Computed values

We ran optB88-vdW//rev-vdW-DF2 on decomposition of SiH3N(CH3)2* to N(CH3)2* + SiH3* on t-MoSi2(112) with Si termination and a precoverage of 8.1 CO/nm² (1.24 nm² of surface per periodic cell) (remark: the same calculation in rev-vdW-DF2 missed its lab check on clean surfaces' barriers; the layer has a lower arrangement that the search missed; the surface itself rearranges; counts from the reactant's rearranged layer; the top may be too high, as its layer is in a higher form than the reactant's; may include a further rebuilding of the surface) and found that its energy of the transition state relative to the gas-phase reactant is 2.20 eV.